DFT results

PBE gives wurtzite aluminium phosphide (#186) (remark: without LO-TO splitting) a highest optical phonon frequency at Γ of 426 1/cm.
MACE-MPA-0 (machine-learned potential) predicts that ordered W0.5Mo0.5 (#65) (uniaxial [001] strain of +1.5%, laterally clamped) (remark: without LO-TO splitting) has a highest optical phonon frequency at Γ of 214 1/cm.
MACE-MPA-0 (machine-learned potential) gives ordered Cd0.5Zn0.5S0.75Se0.25 (#156) (remark: without LO-TO splitting) a highest optical phonon frequency at Γ of 306 1/cm.
Tersoff (force field) predicts that Ge2Si (#119) (biaxial ε_∥ = -1%, (110) plane) (remark: without LO-TO splitting) has a highest optical phonon frequency at Γ of 450 1/cm.